First-principles data

According to r2SCAN, Ru2ZnO6 (P42/mnm) has a heat of formation of -1.16 eV atom⁻¹.
According to SCAN+rVV10, the neutral V<sub>Sr</sub> defect (site 2 of 3) in Sr<sub>3</sub>CaAg<sub>4</sub> (P4/mmm) (32-atom cell, chemical potentials of the pure elements) (remark: doubtful: it includes the strain energy of another functional's geometry) has a ΔE<sub>f</sub> of 1.66 eV.
At the PET-OMAD-S (machine-learned potential) level, Sc<sub>3</sub>Ru<sub>2</sub>PdIn<sub>3</sub> (P-62m) shows a Hill-averaged shear modulus G<sub>H</sub> of 30.54 GPa, a polycrystalline Young's modulus (Hill) of 84.25 GPa, an elastic stiffness c11 of 162.9 GPa, an elastic stiffness c12 of 119.4 GPa, an elastic stiffness c13 of 96.96 GPa and an elastic stiffness c33 of 122.5 GPa.
According to r²SCAN+SOC, HfTiSi (P4/nmm) has a volume per atom of 17.1 Å³/atom.
According to rVV10, a sheet of Zr<sub>3</sub>TiTe<sub>8</sub> (R-3m) (3-layer slab) has a cleaving energy of 0.40 J m⁻².
According to HSE06, Cd<sub>3</sub>InAlO<sub>6</sub> (R3m) has a calculated largest gap near E<sub>F</sub> of 1.477 eV and a calculated energy gap between occupied and unoccupied states of 1.477 eV.
According to r2SCAN, Sn substituting for As in Si3As4 (P-43m) (1 in 16) has a substitution energy E<sub>sub</sub> of 1.11 eV.
According to HSE06, AgInSn<sub>2</sub> (110) (P4/mmm) (9.3 Å thick layer) has an electronic density of states near the Fermi level (within about 0.2 eV) of 0.382 states/eV per atom.